Calculated properties

compound, theory, remark, result
P-42_1c Pd4Se(001)/Pca2_1 ZrO2(100) interface, r2SCAN+rVV10 with HSE06 band edges, this method failed a lab check: a barrier's change between two metals on one substrate, electron Schottky barrier 1.57 eV; hole Schottky barrier 3.93 eV
"Im-3m Ta(110)/Pnma CaTiO3(010) interface, lattice match 4", r2SCAN+rVV10 with HSE06 band edges, this method failed a lab check: a barrier's change between two metals on one substrate, electron Schottky barrier 0.248 eV; hole Schottky barrier 3.68 eV
"Pm-3m MgPd(110) on Pca21 ZrO2(110), fit 2", r2SCAN+rVV10 with HSE06 band edges, this method failed a lab check: a barrier's change between two metals on one substrate, electron Schottky barrier 1.46 eV; hole Schottky barrier 4.04 eV
Fm-3m Ac(100)/Pmc2_1 InGaN2(100) [wurtzite (11-20)] interface, r2SCAN+rVV10 with HSE06 band edges, this method failed a lab check: a barrier's change between two metals on one substrate, electron Schottky barrier 0.210 eV; hole Schottky barrier 1.38 eV
Fm-3m Ir(111)/P-3m1 BaMg2Sb2(0001) interface, r2SCAN+rVV10 with HSE06 band edges, this method failed a lab check: a barrier's change between two metals on one substrate, electron Schottky barrier 0.261 eV; hole Schottky barrier 0.905 eV
R-3m PtCoO2(01-12)/Pn-3m Cu2O(110) interface, r2SCAN+rVV10 with HSE06 band edges, this method failed a lab check: a barrier's change between two metals on one substrate, electron Schottky barrier 1.11 eV; hole Schottky barrier 0.845 eV
R-3m MoB2(10-11) on F-43m GaSb(110), r2SCAN+rVV10 with HSE06 band edges, this method failed a lab check: a barrier's change between two metals on one substrate, electron Schottky barrier 0.247 eV; hole Schottky barrier 0.368 eV
Ag(001) in contact with scheelite-type PbWO4(101), r2SCAN+rVV10 with HSE06 band edges, -, electron Schottky barrier 1.70 eV
GaN–a-Sr0.8Mg0.2O interface, r2SCAN with hybrid band edges, a learned potential made the glass; this method failed a lab check: barrier for electrons, conduction band offset (Sr0.8Mg0.2O relative to GaN) 1.20 eV
Re(0001)/PtS2 monolayer, r2SCAN+rVV10 with HSE06 band edges, "this method failed a lab check: a barrier's change between two contacts, against spectra", electron Schottky barrier 1.25 eV; hole Schottky barrier 1.40 eV
P-6m2 TaN(10-10)/Pnma GaO2H(100) interface, r2SCAN+rVV10 with HSE06 band edges, this method failed a lab check: a barrier's change between two metals on one substrate, electron Schottky barrier 2.10 eV; hole Schottky barrier 3.43 eV
Pm-3m NdZn(110)/Cmcm YBO3(100) interface, r2SCAN+rVV10 with HSE06 band edges, this method failed a lab check: a barrier's change between two metals on one substrate; 4f levels left out, electron Schottky barrier 2.18 eV; hole Schottky barrier 4.93 eV
P6_3/mmc Cd(10-11)/Fm-3m CdO(100) interface, r2SCAN+rVV10 with HSE06 band edges, this method failed a lab check: a barrier's change between two metals on one substrate, electron Schottky barrier -1.04 eV; hole Schottky barrier 1.92 eV
Cu(111) on Nb2O5(110) (B-type pentoxide structure), r2SCAN+rVV10 with HSE06 band edges, -, electron Schottky barrier 1.09 eV
Fm-3m Al(100)/P4/nmm BiOI(001) interface, r2SCAN+rVV10 with HSE06 band edges, this method failed a lab check: a barrier's change between two metals on one substrate, electron Schottky barrier -0.356 eV; hole Schottky barrier 2.37 eV
ZnS(110)–W interface, r2SCAN with HSE06 band edges, this method failed a lab check: a barrier's change between two contacts on one III–V crystal; this method failed a lab check: a barrier's change between two nitrides or other such compounds on Si or Ge, electron Schottky barrier 1.46 eV; hole Schottky barrier 1.90 eV
Fm-3m Pb(100)/I-42d SiO2(001) interface, r2SCAN+rVV10 with HSE06 band edges, this method failed a lab check: a barrier's change between two metals on one substrate, electron Schottky barrier 3.44 eV; hole Schottky barrier 4.39 eV
P4/mbm V3B2(100) on P21/c LaTaO4(001), r2SCAN+rVV10 with HSE06 band edges, this method failed a lab check: a barrier's change between two metals on one substrate, electron Schottky barrier 1.48 eV; hole Schottky barrier 3.52 eV
Si(001)–HfGe interface, r2SCAN with HSE06 band edges, -, electron Schottky barrier 0.341 eV; hole Schottky barrier 0.778 eV
Pm-3m SrHg(110)/F-43m BAs(110) interface, r2SCAN+rVV10 with HSE06 band edges, this method failed a lab check: a barrier's change between two metals on one substrate, electron Schottky barrier 1.43 eV; hole Schottky barrier 0.321 eV
Fm-3m Au(111) on I4/mmm Sr2ZnN2(110), r2SCAN+rVV10 with HSE06 band edges, this method failed a lab check: a barrier's change between two metals on one substrate, electron Schottky barrier 0.465 eV; hole Schottky barrier 1.16 eV
Rh(111)/PtS2 monolayer, r2SCAN+rVV10 with HSE06 band edges, "the sheet didn't stay whole; this method failed a lab check: a barrier's change between two contacts, against spectra", electron Schottky barrier 1.28 eV; hole Schottky barrier 1.37 eV
R-3m Bi3Se4(0001)/P4_12_12 TeO2(101) interface, r2SCAN+rVV10 with HSE06 band edges, this method failed a lab check: a barrier's change between two metals on one substrate, electron Schottky barrier 1.84 eV; hole Schottky barrier 2.28 eV
4H-SiC–a-P2Sr2O7 interface, r2SCAN with hybrid band edges, a learned potential made the glass; this method failed a lab check: barrier for electrons, conduction band offset (P2Sr2O7 relative to 4H-SiC) 2.58 eV